DFT results

Q: What does TASK give for Ba₂MnGa₂O₆ (#166) (at 5 gigapascals)?
A: The calculated energy band gap is 0.00 eV.

Task: estimate the r2SCAN+D3(BJ) result for CN6O (Pnma) (at 2 GPa).
Answer: calculated energy band gap 3.75 eV

Task: estimate the evGW@r2SCAN result for sodium thioarsenate (#121).
Answer: calculated energy band gap 5.29 eV

Q: What does r2SCAN+rVV10 give for VPt₃ (#59)?
A: The calculated energy band gap is 0.00 eV.

Task: estimate the B1WC result for Cs₂Cu₂SnTe₄ (#21).
Answer: calculated energy band gap 0.87 eV

Q: What does HSE06 hybrid DFT give for HgPbSe (P4/nmm)?
A: The calculated energy band gap is 0.00 eV.

Q: What does DSH give for TiSHBr (#160)?
A: The calculated energy band gap is 2.15 eV.

Task: estimate the r2SCAN meta-GGA result for VMnFeGa (#131) (remark: doubtful: the cell isn't fully relaxed).
Answer: calculated energy band gap 0.00 eV

Q: What does HSE06 hybrid DFT give for Cu₂HgSnSe₂S₂ (#42) ((001) plane strained biaxially by +0.8%)?
A: The calculated energy band gap is 0.53 eV.

Q: What does HISS give for C8H26Ga2N4 (P-1)?
A: The calculated energy band gap is 5.39 eV.

Q: What does HSE06 hybrid DFT give for InGa5P2Sb4 (P3m1) (on the lattice of InGa5P2As4)?
A: The calculated energy band gap is 0.00 eV.

Q: What does HSE06 hybrid DFT give for SrV₁₀O₁₅ (#64) (under uniaxial strain of +3% in the [010] direction, other dimensions fixed) (remark: doubtful)?
A: The calculated energy band gap is 0.52 eV.